DFT results

Q: What does SOGGA give for the (100) surface of Ti2Pt3Zn [C2/m] (4.1 Å thin film)?
A: The net magnetization is 0.0 μ_B/atom.

Task: estimate the PET-OMAD-S (machine-learned potential) result for Pb6Sn6S8Te3Se [Cm].
Answer: modulus of rigidity (Hill average) 24.26 GPa, Young's modulus (Voigt–Reuss–Hill average) 62.61 GPa, highest zone-center phonon frequency of the computed cell 214.5 1/cm, energy of mixing ΔE_mix (reference states: Pb3Sn3S4Se2 and Pb3Sn3S4Te2, both in space group P3m1) 2.957 meV atom⁻¹, polycrystalline Poisson's ratio ν (Hill average) 0.290 and longitudinal wave speed cL in a polycrystal 3.440 km/s